DFT results

[r2SCAN+D3(BJ)] GaSF (P3m1, no. 156), external pressure of 0.5 GPa: volume = 19 Å³/atom
[PET-OMAD-S (machine-learned potential)] CaAgSb (Pnma, no. 62), +1.5% biaxial strain parallel to (001), zero out-of-plane strain: energy relative to the unstrained cell = 3.712 meV/atom, mean in-plane stress, positive in tension = 1.615 GPa
[HLE17] 1T-NbS2 (P-3m1, no. 164), external pressure of 1.5 GPa: density of states within about 0.2 eV of the Fermi level = 0.678 states/eV per atom, mean Fermi velocity = 3.889 10⁵ m/s
[DFT-HSE06] NiPd4In (Cmmm, no. 65): volume = 15 Å³/atom
[DFT-r2SCAN] RuPd2NiSi4 (Pm, no. 6), uniaxial strain ∥ [010]: +1%, transverse dimensions constant: calculated band gap = 0.0 eV
[MACE-MPA-0+D3(BJ) (machine-learned potential)] Rb2TlTb3S6 (C2/m, no. 12), external pressure of 0.5 GPa: volume = 26 Å³/atom
[DFT-r2SCAN] Mg4CoCu3 (P4/mmm, no. 123): elastic constant C13 = 58.56 GPa, elastic constant C33 = 106.9 GPa, elastic constant C44 = 68.52 GPa, largest spin moment on one atom = 1.574 μB, Poisson's ratio (Hill average) = 0.248, longitudinal speed of sound in a polycrystal = 5.317 km/s
[DFT-PBEsol] V4IrNi3 (R-3m, no. 166), external pressure of 1.5 GPa: net magnetic moment = 0.1 μB/atom
[DFT-PBEsol] Rh2Co3 (Fmmm, no. 69), external pressure of 10 GPa: lattice constant a = 2.624 Å, lattice constant b = 4.281 Å, lattice constant c = 20.77 Å, density = 10.89 g/cm³, mean distance to the nearest neighbour = 2.396 Å, shortest distance from Co to its first shell of neighbours = 2.334 Å
[MACE-MPA-0 (machine-learned potential)] Rb6Fe2O5 (Cm, no. 8): volume = 24 Å³/atom
[DFT-PBEsol] Zn3P2O8 (P-1, no. 2), uniaxial strain ∥ [010]: -0.75%: hole mass (harmonic mean over directions) = 1.725 m_e, energy relative to the unstrained cell = 0.135 meV/atom, uniaxial stress, positive in tension = -0.520 GPa
[DFT-PBEsol] NbIr2Co (P4/mmm, no. 123): formation energy = -0.5 eV/atom